Calculated properties

| crystal | symmetry | case | theory | electron work function [eV] |
|---|---|---|---|---|
| Pd$_{6}$ZnSi | I4/mmm | (100) slab, 4.0 Å thick layer | rev-vdW-DF2 | 5.0 |